{"compound": "CdInGaTe2S2", "space_group": "No. 1", "system": "keeping the ZnInGaTe2S2 lattice", "method": "GGA-PBEsol", "calculated band gap [eV]": 0.90}
{"compound": "SrCO3", "space_group": "R3m", "system": "-1.5% uniaxial strain along [0001]", "method": "SCAN", "calculated band gap [eV]": 5.11}